| Formula | Symmetry | Case | Method | Remark | Result |
|---|---|---|---|---|---|
| Hf₃TiS₂Se₆ | C2/m | neutral sulfur-site vacancy, 36-atom simulation cell | rVV10 | - | density of states within about 0.4 eV of the Fermi energy 0.407 states/eV per atom |
| V₁₅Co | Cmmm | neutral vanadium-site vacancy (site 3 of 7), 32-atom simulation cell | LDA | - | density of states within about 0.4 eV of the Fermi energy 1.407 states/eV per atom |
| Co₄GaAl₃ | Pmmm | iron at the aluminum position (site 2 of 2), 1/12 substitution | r2SCAN+rVV10 | doubtful | density of states within about 0.4 eV of the Fermi energy 0.335 states/eV per atom; DOS spin polarization near E_F 31.03 %; total spin magnetic moment of the cell 6.755 μB; largest local magnetic moment (spin contribution) 3.094 μB |
| Lu₅Sn₃O | Fmmm | nitrogen at the oxygen position, 1/4 substitution | r2SCAN | - | density of states within about 0.4 eV of the Fermi energy 0.513 states/eV per atom |
| delta-Pd₂Al₃ | - | lead at the palladium position, 3.57% Pb doping | MS-B86bl | - | density of states within about 0.4 eV of the Fermi energy 0.220 states/eV per atom |
| Hf₂Ti₃Rh | R-3m | neutral rhodium-site vacancy, 24-atom simulation cell | GAM | - | density of states within about 0.4 eV of the Fermi energy 1.413 states/eV per atom |
| PtAgCu₂ | P4/mmm | nickel at the silver position, 1/8 substitution | EV93 | - | density of states within about 0.4 eV of the Fermi energy 0.482 states/eV per atom |
| Sc₆PtS₂ | P-62m | - | PBEsol | - | density of states within about 0.4 eV of the Fermi energy 1.061 states/eV per atom; arithmetic mean of the Voigt and Reuss shear moduli 40.62 GPa; Hill-averaged Young's modulus 106.2 GPa; elastic stiffness c11 137.0 GPa; elastic stiffness c12 82.69 GPa; elastic stiffness c13 66.24 GPa |
| ε-FeSi-type NiSi | - | - | PBEsol | - | density of states within about 0.4 eV of the Fermi energy 0.350 states/eV per atom |
| La₂AuGe | P4/mmm | neutral interstitial gold, 32-atom simulation cell | optPBE-vdW | - | density of states within about 0.4 eV of the Fermi energy 0.813 states/eV per atom |
| Ir₃Ni₄ | I4/mmm | - | HSEsol | - | density of states within about 0.4 eV of the Fermi energy 0.763 states/eV per atom |
| Ni₆BSi₂ | P31m | germanium at the silicon position, 1/6 substitution | r2SCAN+SOC | - | density of states within about 0.4 eV of the Fermi energy 0.469 states/eV per atom |
| NiZnAs | F-43m | - | HSE06 | - | density of states within about 0.4 eV of the Fermi energy 0.338 states/eV per atom |
| Zr₃Ta₅C₈ | C2/m | neutral tantalum-site vacancy (site 3 of 3), 48-atom simulation cell | r2SCAN | - | density of states within about 0.4 eV of the Fermi energy 0.258 states/eV per atom |
| YPtAu2 | I-4m2 | neutral Pt-on-Y antisite, 36-atom cell | r2SCAN+SOC | - | density of states within about 0.4 eV of the Fermi energy 0.363 states/eV per atom |
| SrMgNiGa | R3m | zirconium at the strontium position, 1/8 substitution | PBEsol | - | density of states within about 0.4 eV of the Fermi energy 0.688 states/eV per atom |
| Ir16SiO31 | R3 | - | r2SCAN | - | density of states within about 0.4 eV of the Fermi energy 0.584 states/eV per atom |
| Co₅Al₃Ga₃ | Imm2 | - | PBEsol | - | density of states within about 0.4 eV of the Fermi energy 0.499 states/eV per atom; E_mix (ref. Co₅Ga₆ and Co₅Al₆, both Immm) -7.373 meV per atom |
| H-phase Ti₂AlC | - | tin at the aluminum position, 25% Sn doping | r2SCAN | - | density of states within about 0.4 eV of the Fermi energy 0.371 states/eV per atom |
| CaAu₅Ga₂ | Immm | - | r2SCAN-L | - | density of states within about 0.4 eV of the Fermi energy 0.372 states/eV per atom |
| Mo₅B₂P | I4/mcm | - | PBEsol | - | density of states within about 0.4 eV of the Fermi energy 0.641 states/eV per atom; arithmetic mean of the Voigt and Reuss shear moduli 131.5 GPa; Hill-averaged Young's modulus 344.0 GPa; elastic stiffness c11 492.4 GPa; elastic stiffness c12 186.2 GPa; elastic stiffness c13 238.1 GPa |
| K₂AuBr₄ | P4/mmm | rubidium at the potassium position, 1/8 substitution | HISS | - | density of states within about 0.4 eV of the Fermi energy 0.298 states/eV per atom |
| Ba₅V₅O₁₄ | P-3m1 | titanium at the vanadium position (site 2 of 3), 1/5 substitution | AM05 | - | density of states within about 0.4 eV of the Fermi energy 0.376 states/eV per atom; DOS spin polarization near E_F 42.24 %; total spin magnetic moment of the cell 4.023 μB; largest local magnetic moment (spin contribution) 1.468 μB |
| Nb2Mo3 | R-3m | neutral Mo vacancy (next to 2 Mo and 6 Nb), 35-atom cell | r2SCAN | - | density of states within about 0.4 eV of the Fermi energy 0.628 states/eV per atom |
| TiTaNb3 | P-1 | - | HSE06 | - | density of states within about 0.4 eV of the Fermi energy 1.110 states/eV per atom |
| MgZnSn | Cmc2₁ | - | r2SCAN+SOC | doubtful | density of states within about 0.4 eV of the Fermi energy 0.212 states/eV per atom |
| Au5InSn6 | P-3m1 | Zn substituting for Sn (site 3 of 3), 1 in 18 | r2SCAN | - | density of states within about 0.4 eV of the Fermi energy 0.376 states/eV per atom |
| Y5Bi4S | I4/m | neutral Y vacancy (next to 4 Bi and 2 S), 30-atom cell | r2SCAN+SOC | - | density of states within about 0.4 eV of the Fermi energy 0.216 states/eV per atom |
| CaRuO₃ | P6₃22 | sodium at the calcium position, 1/6 substitution | PBEsol | - | density of states within about 0.4 eV of the Fermi energy 0.559 states/eV per atom |
| Au₂AgZn | P4/mmm | neutral gold-on-zinc antisite defect, 32-atom simulation cell | HSE06 | - | density of states within about 0.4 eV of the Fermi energy 0.230 states/eV per atom |
| D019 Ti₃In | - | zirconium at the indium position, 16.7% Zr doping | r2SCAN+SOC | - | density of states within about 0.4 eV of the Fermi energy 1.111 states/eV per atom |
| Pt₂Se₃Te | P2/m | neutral selenium-site vacancy (site 3 of 3), 24-atom simulation cell | rVV10 | - | density of states within about 0.4 eV of the Fermi energy 0.374 states/eV per atom |